DFT results

The nitrogen-sulfur pair (N_O–S_O) in quartz (silica) (P3₂21) (0 charge state, S = 1/2, symmetry close to C1) was studied in HSE06, where its net spin on all the N atoms equals 0.76 electrons, its net spin on all the O atoms equals 0.07 electrons, its net spin on all the S atoms equals 0.15 electrons and its net spin on all the Si atoms equals 0.02 electrons.
Se on N's site in beta-Si3N4 (P63/m) (charge +2, spin 1/2, on the N site with 3 Si at a mean 1.73 Å, about C3h symmetry) was studied in PBEsol on HSE06 geometries, where its net spin on all the N atoms equals 0.52 electrons, its net spin on all the Se atoms equals 0.45 electrons and its net spin on all the Si atoms equals 0.03 electrons.